{"formula": "LaHf2Ir2", "sg": "I4/mmm", "case": "(105) surface", "xc": "r²SCAN", "electron work function [eV]": 3.29}
{"formula": "Ta5Si3N", "sg": "No. 193", "case": "(0001) surface plane", "xc": "r²SCAN", "electron work function [eV]": 3.67}
{"formula": "Pd3Ag6Au2", "sg": "P-1", "case": "(12-2) surface", "xc": "r²SCAN", "electron work function [eV]": 4.72}
{"formula": "Th3Cd2C", "sg": "P4132", "case": "(310) surface", "xc": "r²SCAN", "electron work function [eV]": 3.22}
{"formula": "YMoB3", "sg": "No. 11", "case": "(112) surface plane", "xc": "r²SCAN", "electron work function [eV]": 3.33}
{"formula": "Na2Pd2Sb", "sg": "No. 15", "case": "(11-1) surface plane", "xc": "r²SCAN", "electron work function [eV]": 3.53}
{"formula": "Zr6ON2", "sg": "No. 162", "case": "(11-22) surface plane", "xc": "r²SCAN", "electron work function [eV]": 3.12}
{"formula": "HoPt", "sg": "No. 62", "case": "(001) surface plane", "xc": "r²SCAN", "electron work function [eV]": 3.27}
{"formula": "θ-Fe3C", "case": "(121) surface plane", "xc": "r²SCAN", "electron work function [eV]": 4.42}
{"formula": "Nb2Te", "sg": "P4/nmm", "case": "(001) surface", "xc": "r2SCAN+rVV10", "electron work function [eV]": 3.92}
{"formula": "HoIn3", "sg": "No. 221", "case": "(110) surface plane", "xc": "r²SCAN", "electron work function [eV]": 3.96}
{"formula": "Fe5Al2B", "sg": "No. 140", "case": "(112) surface plane", "xc": "r²SCAN", "electron work function [eV]": 4.41}